| Formula | Space group | System | Theory | Remark | Result |
|---|---|---|---|---|---|
| VSnS3Se | Ima2, #46 | +2% biaxial strain in the (001) plane | PET-OMat-S (machine-learned potential) | - | strain energy per atom 2.669 meV/atom; ⟨σ∥⟩ (tension positive) 0.872 GPa |
| chalcopyrite CuGaS2 | - | +1.5% uniaxial strain along [100], other dimensions held | r²SCAN | doubtful: two programs disagree under PBEsol | strain energy per atom 1.344 meV/atom |
| AlB2-type CrB2 | - | +3% biaxial strain in the (0001) plane | BEEF-vdW | doubtful | strain energy per atom 24.68 meV/atom; ⟨σ∥⟩ (tension positive) 16.46 GPa |
| CrB-type YSi | Cmcm | +1.5% shear strain between [001] and [010] | PET-MAD-S 1.6 (machine-learned potential) | - | strain energy per atom 0.727 meV/atom; τ 0.730 GPa |
| BaIr2Ga5 | Immm | +1.5% shear strain between [001] and [100] | PET-OMAD-S (machine-learned potential) | - | strain energy per atom 0.351 meV/atom; τ 0.368 GPa |
| RhNiPt2Al4 | Imm2, #44 | -2.4% uniaxial strain along [010], other dimensions held | MACE-MPA-0 (machine-learned potential) | doubtful: it relaxed to a cell whose proportions differ from the given one's by over 8% | strain energy per atom 6.949 meV/atom; stress along the uniaxial loading direction (positive for tension) -7.156 GPa |
| ordered Mg0.25Cd0.25Zn0.5O | R3m, #160 | +1% uniaxial strain along [0001] | r²SCAN | - | strain energy per atom 0.705 meV/atom; stress along the uniaxial loading direction (positive for tension) 1.822 GPa |
| InGaMgO4 | R3m | +0.8% biaxial strain in the (0001) plane | LDA | - | strain energy per atom 1.302 meV/atom; ⟨σ∥⟩ (tension positive) 2.280 GPa |
| Hg3Zn2S5 | R3m | +2% biaxial strain in the (11-20) plane | optPBE-vdW | - | strain energy per atom 5.133 meV/atom; ⟨σ∥⟩ (tension positive) 1.764 GPa |
| Ba2RuFeO6 | Fm-3m | +0.75% uniaxial strain along [111] | PET-OMat-S (machine-learned potential) | - | strain energy per atom 0.560 meV/atom; stress along the uniaxial loading direction (positive for tension) 1.751 GPa |
| InB3P3As | Cm, #8 | +1% biaxial strain in the (001) plane | r²SCAN | - | strain energy per atom 1.960 meV/atom; ⟨σ∥⟩ (tension positive) 2.145 GPa |
| TiSiO4 | Pmmm, #47 | -1% biaxial strain in the (001) plane | PET-OMat-S (machine-learned potential) | - | strain energy per atom 3.969 meV/atom; ⟨σ∥⟩ (tension positive) -6.857 GPa |
| Li2TaBiO6 | R3, #146 | +3% shear strain between [0001] and [11-20] | SevenNet-0 (machine-learned potential) | - | strain energy per atom 2.257 meV/atom; τ 2.088 GPa |
| W3Au | Pm-3n, #223 | -1.6% uniaxial strain along [111] | EAM (force field) | - | strain energy per atom 3.890 meV/atom; stress along the uniaxial loading direction (positive for tension) -4.521 GPa |
| TiIn2AlO6 | R3, #146 | +2% biaxial strain in the (0001) plane | MACE-MPA-0 (machine-learned potential) | - | strain energy per atom 8.655 meV/atom; ⟨σ∥⟩ (tension positive) 6.066 GPa |
| BaCaAg2As2 | P-3m1 | -0.75% uniaxial strain along [11-20] | PBEsol | - | strain energy per atom 0.445 meV/atom; stress along the uniaxial loading direction (positive for tension) -0.758 GPa |